With r²SCAN, we obtain for tetragonal Cr2 Gd1 Ge2 [I4/mmm, no. 139] a magnetization M of 1.4 μB per atom. Calculations on Heusler Ni2ZrAl with GGA-PBE yield a magnetization M of 0.0 μB per atom. Calculations on tetragonal O1 Pt1 Ti3 [I4/mcm, no. 140] with r²SCAN yield a magnetization M of 0.2 μB per atom. With r2SCAN+rVV10, we obtain for cubic Cl6 Cs2 Pb1 [Fm-3m, no. 225] a magnetization M of 0.0 μB per atom. With r2SCAN+U+rVV10, we obtain for CoTiCl5 [C2/m] a magnetization M of 0.0 μB per atom. Calculations on tetragonal Cd2 Cl2 Cs1 P1 [P-4m2, no. 115] with r²SCAN yield a magnetization M of 0.0 μB per atom. With r²SCAN, we obtain for monoclinic Be1 H6 Li2 V1 [P21, no. 4] a magnetization M of 0.0 μB per atom. Calculations on tetragonal In6 Pt2 Rh3 [P4/mmm, no. 123] with GGA-PBE yield a magnetization M of 0.0 μB per atom. Calculations on CIPS (CuInP2S6) [Cc, no. 9] with r²SCAN yield a magnetization M of 0.0 μB per atom. With r²SCAN, we obtain for orthorhombic Pb1 S6 Sr1 Zr2 [Pmc21, no. 26] a magnetization M of 0.0 μB per atom. Calculations on CaTiGeO5 [C2/c] with r2SCAN+U yield a magnetization M of 0.0 μB per atom. Calculations on tetragonal In1 Ni2 U2 [P4/mbm, no. 127] with r²SCAN yield a magnetization M of 0.0 μB per atom.